| crystal | space group | case | method | remark | result |
|---|---|---|---|---|---|
| orthorhombic MgNiSi | Pnma | - | r2SCAN+rVV10 | - | volume 14.0 Å³/atom |
| Ag2HgSiSe4 | I-42m | - | PBEsol | - | volume 25.1 Å³/atom |
| monoclinic Zr2TiSnS8 | P2/m | As_{S} defect (site 2 of 4), 1 in 16 | LDA | - | substitution energy 2.58 eV |
| PdAu9Ag2 | P4/mmm | neutral Pd-on-Ag antisite, 24-atom cell | r2SCAN+SOC | - | density of states within about 0.4 eV of the Fermi level 0.307 states/eV per atom |
| ZrSnS3Se | Cm | - | rVV10 | without LO-TO splitting | top optical phonon 309 cm-1 |
| cubic Er3GaO | Pm-3m | - | r2SCAN | - | spin polarisation near the Fermi level -67.79 %; largest spin moment on one atom 2.627 μB |
| VNiPtSi3 | I212121 | - | PBEsol | - | density of states within about 0.4 eV of the Fermi level 0.662 states/eV per atom; spin polarisation near the Fermi level 26.84 %; largest spin moment on one atom 0.470 μB; energy of mixing from VNi2Si3 and VPt2Si3 in the P-4m2 structure 11.83 meV/atom |
| CaAuGa | - | (100) thin film, about 8 Å thick (on the ordered crystal's own axes), with Y for the outermost Ca | PBEsol | - | mean distance to the nearest neighbour 2.729 Å; height between the outermost atoms 6.404 Å; distance from a replaced site to the nearest atom of the rest of the film 2.850 Å |
| SrCuCo2F8 | Cmmm | (010) surface, 10.8 Å film | PBEsol | doubtful: the cell isn't fully relaxed | surface energy 0.30 J/m2 |
| CsHgFCl2 | P21/m | (010) surface, 6.7 Å film | optB88-vdW | doubtful: the cells may differ in a second way, such as a distortion that only some of them made, so their differences needn't come from the stated change | electron affinity 3.46 eV |
| (010) orthorhombic CaMg2Cu2 surface | Cmc2_1 | 9.0 Å film | HSE06 | doubtful: it includes the strain energy of another functional's geometry | surface energy 0.64 J/m2 |
| rhombohedral NaYTl2Cl6 | R-3 | - | PBEsol | - | bulk modulus 17 GPa |